First-principles data

According to r²SCAN, a neutral O vacancy (next to 1 Cr and 2 Pd) in a sheet of CrPd2O6 (27-atom cell) (remark: doubtful: the run may have ended in a false, metastable or unconverged electronic or spin state) has an E_vac − E_VBM of 7.36 eV.